Simulation summary

| compound | symmetry | system | method | average DOS within approximately ±0.4 eV of the Fermi level [states/eV per atom] |
|---|---|---|---|---|
| D022 NbAl3 | I4/mmm | Na substituting for Al (site 2 of 2), 6.67% Na | r2SCAN+SOC | 0.347 |
| W₂V₂S₅Te₃ | No. 6 | neutral antisite S on the W sublattice (3-fold site), 24 atoms per supercell | rVV10 | 0.444 |